crystal, symmetry, case, theory, remark, result
an O vacancy near the interface of amorphous SiO2 on amorphous InGaZnO4 (model 2), -, "4.4 Å into the amorphous SiO2 from interface 1, at a site bonded to 2 Si", HSE06, one site in one model; this method missed its lab check, isotropic Si-29 hyperfine coupling of the atom with the most spin (charge state +1) -1522.9 MHz
Co, P63/mmc, "In on Co's site at the basal ⟨a⟩ edge dislocation, Burgers vector 1/3⟨11-20⟩, line along ⟨1-100⟩, glide plane (0001), one defect per 8.7 Å of line", r²SCAN on RPBE geometries, this method missed its lab check in other metals; this method wrongly puts fcc cobalt below hcp, binding energy to the dislocation (positive if they attract) 0.50 eV
gas-phase reaction Ge(hfac)2 + H2O → Ge(OH)(hfac) + Hhfac, -, hfac: hexafluoroacetylacetonato, r²SCAN-D4//PBE0-D3(BJ), not checked against measurements; the saddle lies below the separated products; the reactants first form a complex; the barrier from the reactants' complex may be much higher, "activation enthalpy at 298 K (one step, from separated reactants) -17.3 kJ/mol"
first transition state in the aqueous cleavage of the Si-O bond of Si(OSiH3)2(CH3)-OSiH3 (a cluster model of a low-k organosilicate) by HF with HCl, -, "3 further explicit waters, etchant at 1 mol/L, its parts already together, associative path; at this point: Si-F forms and 3 H transfers", B3LYP-D4/C-PCM, -, Si-O distance (bond to the leaving group) 1.644 Å; magnitude of the imaginary frequency 141 cm-1; Si-F distance (forming bond) 2.088 Å; angle between the forming bond and the bond to the leaving group 84 degrees
CoSi2, Fm-3m, "fluorite-type structure, in uniaxial strain normal to (100), lateral lattice held", PBEsol, -, true tensile stress (at 1.2% tensile strain) 3.01 GPa; true tensile stress (at 3% tensile strain) 7.05 GPa; true tensile stress (at 6% tensile strain) 12.7 GPa; true tensile stress (at 9% tensile strain) 17.5 GPa; true tensile stress (at 12% tensile strain) 21.3 GPa; true tensile stress (at 15% tensile strain) 24.4 GPa
"AB-type thermal ALD cycle for Ir on Ir(111) (A = Ir(C5H5)(CO)2, B = N₂O)", -, "doses: 10 Pa for 2 s then 100 Pa for 10 s, with 5 s purges", a mean-field microkinetic model on r²SCAN+rVV10//rev-vdW-DF2 (worse than guessing on published processes), "this model missed its lab check; the precursor already loosens a ligand as it lands; the model has no sink for the precursor's carbon, so any that stays limits growth; self-limited growth, with solid C favoured", net Ir growth per cycle (300 °C) 0.53 atoms/nm²
atomic Br on bare alpha-Al₂O₃(0001), -, adsorbate loading of 0.73 per nm², ωB97M-V//r²SCAN+rVV10, not checked against measurements, adsorption energy (negative if bound) -0.53 eV; adsorption energy (against half a free Br2 molecule) 0.49 eV
intermediate in the aqueous cleavage of the Ga-N bond of [Ga(OH)3-NH2]⁻ (a cluster model of GaN in an alkali) by HCl, -, "3 further explicit waters, etchant at 1 mol/L, its parts already together, a path on which the metal first binds the new group; at this point: with the bond whole and a new group other than water on the metal", ωB97M-V/SMD//B3LYP-D4, -, Ga-N Wiberg bond order (bond to the leaving group) 0.38; intrinsic atomic orbital charge on the central Ga 1.18 e; intrinsic atomic orbital charge on the leaving N -0.77 e; Ga-Cl Wiberg bond order (new bond) 0.52
"Ge-doped GaN (P63mc, 2.08% of Ga sites substituted, 9.2×10²⁰ cm⁻³)", -, "periodically repeated neutral dopants, lattice constants fixed at the undoped r2SCAN values, no SOC", LAK on r²SCAN geometries, not checked against measurements, Fermi level above the conduction band edge (undoped host with as many electrons in jellium) 1.137 eV
gas-phase dissociative ionization e⁻ + AsH2(OSiMe3) → AsH2 + OSiMe3⁺ (rearranged) + 2 e⁻, -, -, PBE0-D3(BJ)//ωB97X-D3(BJ), not checked against measurements, thermochemical threshold energy at 0 K 9.34 eV
a free-standing (-101) film of 8 cation layers cut from monoclinic (P21/c) ZrO2, -, with 1 H2O taken up on each face per 35 Å² cell, r²SCAN+rVV10, not checked against measurements, surface stress along the cell's 5.23 Å edge (positive if tensile) 0.66 N/m; surface stress perpendicular to the cell's 5.23 Å edge (positive if tensile) 2.03 N/m; magnitude of the shear surface stress along the cell's 5.23 Å edge 0.01 N/m
La/Li-substituted SrTiO₃ in the perovskite structure (1 Sr-site La and 1 Sr-site Li per 4 f.u.), -, "lowest-energy configuration found, relaxed at zero stress, space group Cm, pseudocubic axes a ≤ b ≤ c, single domain, clamped, 0 K", LDA, "the same calculation in r2SCAN+rVV10 missed its lab check; the cell is polar, so this may be a frozen ferroelectric's response; omits the quantum motion that keeps real SrTiO3 non-polar", permittivity between fields of ±1 MV/cm (along a) 73.7; polarization induced by 1 MV/cm (along a) 6.44 μC/cm²; energy density stored at 1 MV/cm (along a) 3.17 J/cm³
NO(ads) on the mixed Sc–Si termination of ScSi(010) (unit cell edges c < a < b), -, -, RPBE//rev-vdW-DF2, the same calculation in rev-vdW-DF2 missed its lab check, "adsorption energy (negative if bound) -2.65 eV; formation energy (against NH3(g), H2O(g) and H2(g)) 1.44 eV"
cyclo-C(CC)CHCHCHCH adsorbed on Mo(110), -, -, rev-vdW-DF2, -, net Bader charge on the adsorbate -2.01 e; work function change on adsorption (one adsorbate per 1.12 nm²) -0.49 eV; highest harmonic wavenumber of the adsorbate 3087 cm-1
wurtzite Al0.75Sc0.25N with Ga on 8.33% of the cation sites, -, "(0001) film at +3% biaxial strain, one quasi-random Al32Sc12Ga4N48 cell, uniform polarization reversal through the layered hexagonal structure", HSE06 on r²SCAN+rVV10 geometries, not checked against measurements, switching barrier 127.8 meV per formula unit
oxygen vacancy close to the interface between amorphous Al₂O₃ and (2̄01) β-Ga₂O₃, -, "1.1 Å into the amorphous Al2O3 from interface 1, total charge +2, reaction: H in the O vacancy + H on a nearby anion → the vacancy + H2", r²SCAN + harmonic transition-state theory, one path at one site in one model; the reactants have a lower arrangement; only H's modes are counted; no tunnelling; not checked against measurements, "kinetic isotope effect on the forward rate, hydrogen over deuterium (at 125 °C) 2.7; kinetic isotope effect on the forward rate, hydrogen over deuterium (at 400 °C) 1.9"
amorphous InGaZnO4, -, "O atom (bonded to 1 In, 1 Ga and 2 Zn; 2.82 Å from the defect) at an O vacancy holding one H (charge +1; as H on metal; the missing O was bonded to 2 In, 1 Ga and 1 Zn; nearest metals Ga at 1.7 Å, In at 2.4 Å, Zn at 2.6 Å, In at 2.8 Å and Zn at 3.2 Å)", r2SCAN, "such values missed their lab check; a learned potential made the glass; the sign means little, as η is near 1", quadrupole coupling C_Q of ¹⁷O 2.87 MHz; field-gradient asymmetry η 0.94
the gas-phase reaction O2 → 2 O, -, -, PBE0-D3(BJ), not checked against measurements, reaction enthalpy at 298 K 512.8 kJ/mol; reaction entropy at 298 K and 1 bar 117 J/(mol K)
gas-phase DEA reaction CF₂ClBr + e⁻ → CF₂Br + Cl⁻, -, -, PBE0-D3(BJ)//ωB97X-D3(BJ), not checked against measurements, thermochemical threshold energy at 0 K -0.18 eV
wurtzite Al0.75Sc0.25N with La on 2.08% of the cation sites, -, "stress-free, one quasi-random Al35Sc12LaN48 cell, lowest unconstrained path found for polarization reversal in 48 formula units", r²SCAN+rVV10, not checked against measurements, switching barrier 81.9 meV per formula unit
"NH₂/Ti(0001), clean surface", -, associative (non-dissociative) adsorption at 0.84 nm⁻², RPBE, "the slab's magnetism is unchecked; at best metastable, as a reacted form is lower in r2SCAN+rVV10", shortest bond from adsorbate N to surface Ti 2.17 Å
gaseous SiCl2(NH2), -, name: amidodichlorosilicon, ωB97M-V without VV10//ωB97X-D3(BJ), not checked against measurements, mean static electronic polarizability 9.92 Å³
otherwise H-covered Si(001)-2×1, -, "reaction GeH2* → Ge* + H2(g) (elimination from an adsorbed fragment; the group's H leaves with one of its own H atoms) bridging the two atoms of one dimer (Si and Si), 2.36 nm² cell", r²SCAN+rVV10, -, zero-point correction to the reaction energy (to the separated products) -0.13 eV
low quartz (SiO₂), -, "Sb_Si defect, most stable configuration of each charge state", r2SCAN, not checked against measurements, "relaxation volume (charge -1, Fermi level at the valence band top) 29.8 Å³; relaxation volume (charge -1, Fermi level at the conduction band bottom) 14.9 Å³; slope of the formation energy with tensile biaxial strain in the (001) plane (charge -1, Fermi level at the valence band top) -86 meV/%; slope of the formation energy with tensile strain under uniaxial stress along [100] (charge -1, Fermi level at the valence band top, minimum over orientations) -36 meV/%; slope of the formation energy with tensile strain under uniaxial stress along [100] (charge -1, Fermi level at the valence band top, maximum over orientations) -36 meV/%"
"HNMe2 adsorbed on bare Si0.5Ge0.5(100), with buckled dimers (p(2×2))", -, "coverage 0.82 per nm², intact", RPBE-D3//r²SCAN+rVV10, the same calculation in r2SCAN+rVV10 missed its lab check; one random arrangement of the alloy, adsorption energy (negative if bound) -1.54 eV
bare W(110), -, "reaction Hf(NMe2)4 → C8H23HfN4* + H* (by C-H scission; Hf(NMe2)4 = tetrakis(dimethylamido)hafnium) at a full inhibitor layer of trimethoxy(phenyl)silane (bound by SiPh(OMe)3 → SiC9H13O3* + ½ H2; 1.3 per nm²), less one molecule per cell,, 1.48 nm² cell, gas at 10 Pa", transition-state theory on optB88-vdW//r²SCAN+rVV10, not checked against measurements; with estimated vibrations, "log10 of the net rate per site in s⁻¹, ignoring competing reactions (150 °C) 4.1; log10 of the net rate per site in s⁻¹, ignoring competing reactions (250 °C) 4.1; log10 of the net rate per site in s⁻¹, ignoring competing reactions (350 °C) 4.0"
gas-phase reaction SnF4(NH3) → SnF4 + NH3, -, -, a collision-limit estimate on r²SCAN-D4//PBE0-D3(BJ), not checked against measurements, log10 of an upper bound on the high-pressure rate constant in s⁻¹ (200 °C) 3.8; log10 of an upper bound on the high-pressure rate constant in s⁻¹ (300 °C) 6.1; log10 of an upper bound on the high-pressure rate constant in s⁻¹ (400 °C) 7.7
baddeleyite-type HfO₂, -, "Be_Hf defect, total magnetic moment 1 μB for q = -1 and 0 μB for q = -2", HISS, it has rearranged away from the named sites; one charge is never the lowest (negative U); such values missed their lab check, vertical emission energy if radiative (electron capture at charge -1) 3.55 eV; vertical photoionization energy (electron release from charge -2) 6.45 eV
V_Si near the interface of Si₀.₅Ge₀.₅ grown pseudomorphically on Si(001), -, "2.1 Å into the Si0.5Ge0.5 from interface 1, at a site bonded to 2 Ge + 2 Si, Fermi level at the VBM of Si0.5Ge0.5, against Si", HSE06, one site in one model; a nearby site is lower; a lower state of another sort isn't counted; not checked against measurements, formation energy (charge 0) 3.32 eV
aqueous [NiF3(OH)(H2O)2]²⁻, -, "distorted octahedral, triplet", ωB97M-V/SMD//B3LYP-D4 with no outer waters, a species may have a lower form, HOMO energy -9.256 eV; LUMO energy (may be a diffuse state) 0.968 eV; continuum solvation energy -896.9 kJ/mol; dipole moment (about the center of mass) 4.15 D
amorphous ZrO2 on amorphous Al2O3, -, "O vacancy (charge +2; 0.3 Å into the amorphous Al2O3 from the interface; nearest its centre are O at 0.2 Å, Al at 1.7 Å and Zr at 2.1 Å) in a stack", PBEsol on HSE06 geometries, atoms' shifts narrowly missed their lab check; one small model of the interface; includes a wider rearrangement of the stack; atoms move off their sites; the defect has rebonded away from its first site, "initial-state O 1s binding-energy shift caused by the defect (one atom 0.2 Å from the defect's centre) 0.02 eV; initial-state Al 2p binding-energy shift caused by the defect (one atom 1.7 Å from the defect's centre) 0.34 eV; initial-state Zr 3d binding-energy shift caused by the defect (one atom 2.1 Å from the defect's centre) 0.10 eV; initial-state Zr 3d binding-energy shift caused by the defect (one atom 2.2 Å from the defect's centre) 0.56 eV; initial-state O 1s binding-energy shift caused by the defect (one atom 2.4 Å from the defect's centre, the lower in value of 2 sorts there) -0.02 eV; initial-state O 1s binding-energy shift caused by the defect (one atom 2.4 Å from the defect's centre, the higher in value of 2 sorts there) 0.48 eV"
Co(PF3)3 adsorbed on Co/Si-terminated CoSi(100), -, -, rev-vdW-DF2, "some starts fell apart, so it may be short-lived", shortest bond from adsorbate Co to surface Si 2.08 Å; shortest bond from adsorbate Co to surface Co 2.65 Å; shortest bond from adsorbate P to surface Co 2.10 Å; longest Co-P bond length within the adsorbate 2.58 Å; longest F-P bond length within the adsorbate 1.62 Å